Simulation summary

compound	symmetry	theory	remark	highest zone-center phonon [cm-1]
FeNb₂	I4/mcm	PET-OMat-S (machine-learned potential)	without LO-TO splitting	268
Ca₃In₃PdSn₂	P-62m	SevenNet-l3i5 (machine-learned potential)	without LO-TO splitting	147